CsVBr6 (F-43m), on the lattice of CsVCl6 by r2SCAN -> mean nearest-neighbour distance 2.576 Å, average distance from the Br site to the atoms in its nearest-neighbour shell 2.431 Å
monoclinic CaSc2SiO6 (#9) by PBEsol -> theoretical lowest direct bandgap 4.528 eV
tetragonal MgTaCo4Ga2 (#123), +2.25% uniaxial strain along [110], other dimensions held by r2SCAN -> DOS near E_F (about ±0.2 eV) 0.504 states/eV per atom, near-E_F spin polarization 39.88 %, largest atomic spin magnetic moment 0.583 μ_B, E(ε) − E(0) 4.681 meV per atom, longitudinal stress in uniaxial tension (+) or compression (−) 5.324 GPa
HfPbSi2O8 (P3) by PBEsol -> atomic volume 21.1 Å^3/atom
YAgSi (P-62m), on the lattice of LuAgSi by r2SCAN -> mean nearest-neighbour distance 2.730 Å, mean distance between the yttrium site and the 15 closest atoms 3.208 Å
tetragonal Sr3HfGeO7 (#107) by PBEsol -> formation enthalpy -2.92 eV/atom
KCdGeO3F (P-6m2) by r2SCAN -> atomic volume 17.2 Å^3/atom
tetragonal CuAl6 (#139) by PBEsol -> atomic volume 15.3 Å^3/atom